Computed values

TiNb2SbTe6 (Fmm2) by HSE06 hybrid DFT => calculated E_g (direct) 0.99 eV
NaVO3 (Amm2) by r2SCAN+U (remark: without LO-TO splitting) => top zone-centre optical mode 848 cm^-1
La3Au3Bi3As (R3c), temperature: 300 by r2SCAN meta-GGA => κ_L along the highest-κ direction at room temperature (r2SCAN, BTE) 1.14 W/m-K, κ_L (avg., isotopically pure, 300 K, r2SCAN-BTE) 1.04 W/m-K, four-phonon contribution to the total scattering rate of heat-carrying phonons at room temperature (BTE, r2SCAN) 7.1 %, phonon mean free path at 50% cumulative lattice thermal conductivity at room temperature (BTE, r2SCAN) 53.7 nm, κ_lat along the a axis at room temperature from the phonon Boltzmann equation in r2SCAN 0.99 W/m-K, b-axis κ_l at room temperature obtained by solving the BTE with the r²SCAN functional 0.99 W/m-K
TiNi7BeGa3 (P2/m) by r2SCAN meta-GGA => V/N 11 Å^3/atom